ZrCp(NMe2)3 adsorbed on bare RuAl(110), coverage 1.00 per nm², intact
functional: vdW-DF2
remark: the same calculation in r2SCAN+rVV10 missed its lab check
adsorption energy (negative if bound): -1.07 eV

unsupported (010) nanosheet comprising 4 cationic layers of orthorhombic Pca21-ZrO₂, polar axis c, bare
functional: r2SCAN+rVV10
remark: this method missed its lab check
change from the bulk in the spacing between cation layers 1 and 2 (counted from the surface, mean of both faces): -3.9 %
change from the bulk in the spacing between cation layers 2 and 3 (counted from the surface, mean of both faces): 0.6 %

zinc-blende InAs [F-43m], interstitial Si, charge +2, no free-carrier scattering
functional: PBEsol (partly with r2SCAN force constants) + T-matrix and Boltzmann transport
remark: the same calculation in r2SCAN missed its lab check on dopants that give free carriers; the defect's scattering is probably a little low; the host's gap nearly or wholly closes in this functional
threshold defect concentration (lowering the lattice thermal conductivity at 300 K by 10%): 1.4e+19 cm⁻³
threshold defect concentration (lowering the lattice thermal conductivity at 300 K by 50%): 2.9e+20 cm⁻³

a 3-atom Ir cluster on monolayer WSe2, lowest form found, unreacted with the surface
functional: r2SCAN+rVV10
remark: this method missed its lab check; rests on an intact structure that is metastable against reacting with the surface
energy to detach one atom as an isolated adatom: 2.41 eV